[HSE06] trigonal CrRbS2O8 [P-3] (remark: doubtful): electron effective mass m* = 7.23 m0
[PBEsol] Li3AgSc4Se8 [P-3m1]: electron effective mass m* = 0.40 m0
[PBEsol] monoclinic C10H8As3O6Ta [C2]: electron effective mass m* = 1.04 m0
[mTASK] orthorhombic Pb3STe2 [Immm], +1.5% isotropic strain within the (010) plane (remark: doubtful): electron effective mass m* = 0.20 m0